Computed values

* Cs2Ca2W3O12 (space group P213): r²SCAN volume 20.4 Å³ per atom